{"formula": "TaSi4C5", "sg": "Cm, No. 8", "xc": "PBEsol", "average volume per atom [A^3/atom]": 11}
{"formula": "CaHfF6", "sg": "Fm-3m, No. 225", "xc": "PBEsol0+SOC", "computed band-gap energy [eV]": 10.3}
{"formula": "TiNiPd2", "sg": "P4/mmm, No. 123", "xc": "EAM (force field)", "polycrystalline shear modulus in the Voigt-Reuss-Hill approximation [GPa]": 39.87, "Young's modulus (Voigt–Reuss–Hill average) [GPa]": 108.8, "elastic stiffness coefficient c11 [GPa]": 158.6, "elastic stiffness coefficient c12 [GPa]": 128.8, "elastic stiffness coefficient c13 [GPa]": 117.4, "elastic stiffness coefficient c33 [GPa]": 165.8}
{"formula": "CaPdCuGa", "sg": "R3m", "xc": "PBEsol", "computed band-gap energy [eV]": 0.0}
{"formula": "MgMn2NAs", "sg": "Cmcm, No. 63", "xc": "optB88-vdW", "average DOS within approximately ±0.2 eV of the Fermi level [states/eV per atom]": 0.880}
{"formula": "L12 PtNi3", "sg": "Pm-3m", "case": "+1% biaxial strain in the (110) plane", "xc": "WC", "average DOS within approximately ±0.2 eV of the Fermi level [states/eV per atom]": 1.659, "Fermi-surface average of v_F [10⁵ m/s]": 2.498, "spin polarisation of the electronic states near the Fermi level [%]": -62.90, "largest atomic spin magnetic moment [μ_B]": 0.707}
{"formula": "BaMg2Cu2", "sg": "I4/mmm, No. 139", "xc": "PBEsol", "resistivity ρ at 300 K [μΩ cm]": 16}
{"formula": "LaHg3Al", "sg": "I4mm", "case": "on the lattice of LaZn3Al", "xc": "r2SCAN+SOC", "average DOS within approximately ±0.2 eV of the Fermi level [states/eV per atom]": 0.357}
{"formula": "HgZn3S2Se2", "sg": "Pm, No. 6", "xc": "HSE06", "remark": "without LO-TO splitting", "maximum zone-center phonon frequency (no LO-TO splitting) [cm-1]": 315}
{"formula": "1T-SnSe2", "sg": "P-3m1", "case": "+1.5% uniaxial strain along [11-20]", "xc": "rVV10", "strain energy [meV/atom]": 1.373, "uniaxial tensile stress (negative in compression) [GPa]": 1.065}
{"formula": "Tl3TeCl", "sg": "C2/m, No. 12", "xc": "rVV10", "formation energy [eV atom⁻¹]": -0.6}
{"formula": "B11 TiAu", "sg": "P4/nmm, No. 129", "case": "+2.25% shear strain between [110] and [001]", "xc": "r2SCAN+SOC", "average DOS within approximately ±0.2 eV of the Fermi level [states/eV per atom]": 0.503, "Fermi-surface average of v_F [10⁵ m/s]": 4.297, "strain energy [meV/atom]": 2.401, "shear stress [GPa]": 2.069}